crystal  case  theory  enthalpy of mixing from the two-dimensional end members MoTe$_{2}$ and WTe$_{2}$ of the same structure type [meV per atom]
MoW$_{3}$Te$_{8}$  atomically thin sheet  GGA-PBE  -0.463